First-principles data

GGA-PBEsol predicts that polar orthorhombic (Pca21) HfO2 ((001) film at +1% biaxial strain, single domain, axis 1 the long one and 3 along the polarization as counted from fluorite) (remark: not checked against measurements) has a piezoelectric tensor element e33 of -1.64 C/m2, a piezoelectric tensor element e31 of -2.04 C/m2, a piezoelectric tensor element e32 of -1.50 C/m2, a piezoelectric tensor element e15 of -0.37 C/m2 and a piezoelectric tensor element e24 of 0.60 C/m2. r²SCAN gives wurtzite-type AlN with beryllium substituted on 4.17% and hafnium on 4.17% of the cation sites (stress-free, one quasi-random Al44Be2Hf2N48 cell, single domain) (remark: not checked against measurements) a piezoelectric tensor element e33 of 1.58 C/m2, a piezoelectric tensor element e31 of -0.56 C/m2, a piezoelectric tensor element e15 of -0.27 C/m2 and an e31,eff of a substrate-clamped thin film of -1.06 C/m2. GGA-PBEsol predicts that the polar Pca2₁ phase of HfO2 with 3.12 cat.% Ca and compensating vacancies on 1.56% of O sites ((111) film at -2% biaxial strain, one quasi-random Hf31CaO63 cell, single domain, axis 1 the long one and 3 along the polarization as counted from fluorite) (remark: not checked against measurements) has a piezoelectric tensor element e33 of -1.59 C/m2, a piezoelectric tensor element e31 of -1.01 C/m2, a piezoelectric tensor element e32 of -1.49 C/m2, a piezoelectric tensor element e15 of -0.11 C/m2 and a piezoelectric tensor element e24 of 0.67 C/m2. HSE predicts that wurtzite AlN with Ca on 2.08% of the cation sites and O on 2.08% of the anion sites (stress-free, one quasi-random Al47CaN47O cell, single domain) (remark: not checked against measurements) has a piezoelectric tensor element e33 of 1.57 C/m2, a piezoelectric tensor element e31 of -0.61 C/m2, a piezoelectric tensor element e15 of -0.33 C/m2 and an e31,eff of a substrate-clamped thin film of -1.09 C/m2. HSE gives ZrO2:(Al,Ta) in the polar Pca2₁ phase, on 6.25% and 6.25% of cation sites respectively (stress-free, one quasi-random Zr28Al2Ta2O64 cell, single domain, axis 1 the long one and 3 along the polarization as counted from fluorite) (remark: not checked against measurements) a piezoelectric tensor element e33 of -1.89 C/m2, a piezoelectric tensor element e31 of -3.25 C/m2, a piezoelectric tensor element e32 of -2.17 C/m2, a piezoelectric tensor element e15 of -0.58 C/m2 and a piezoelectric tensor element e24 of 0.74 C/m2. r²SCAN gives Sc-substituted wurtzite AlN (50% cation-site substitution) ((0001) film at -2% biaxial strain, one quasi-random Al24Sc24N48 cell, single domain) (remark: not checked against measurements) a piezoelectric tensor element e33 of 2.58 C/m2, a piezoelectric tensor element e31 of -0.77 C/m2, a piezoelectric tensor element e15 of -0.25 C/m2 and an e31,eff of a substrate-clamped thin film of -2.82 C/m2. DFT-LDA predicts that La-substituted wurtzite Ga0.75Sc0.25N (8.33% cation-site substitution) (stress-free, one quasi-random Ga32Sc12La4N48 cell, single domain) (remark: not checked against measurements) has a piezoelectric tensor element e33 of 2.03 C/m2, a piezoelectric tensor element e31 of -0.57 C/m2, a piezoelectric tensor element e15 of -0.41 C/m2 and an e31,eff of a substrate-clamped thin film of -1.63 C/m2. r²SCAN gives wurtzite GaN with Mg on 25% of the cation sites and Ti on 25% of the cation sites (stress-free, one quasi-random Ga24Mg12Ti12N48 cell, single domain) (remark: not checked against measurements) a piezoelectric tensor element e33 of 1.28 C/m2, a piezoelectric tensor element e31 of -0.40 C/m2, a piezoelectric tensor element e15 of -0.19 C/m2 and an e31,eff of a substrate-clamped thin film of -0.98 C/m2.